According to SCAN, Heusler Ru2MnGa (remark: in its own antiferromagnetic order) has a magnetization M of 0.00 μ_B/atom. According to HSEsol, CdCl2-type CoCl2 (remark: in its own antiferromagnetic order) has a magnetization M of 0.00 μ_B/atom.